According to r²SCAN, Cu1 Ge1 Ti1 in P$\bar{6}$2m has a magnetization M of 0.0 μB per atom.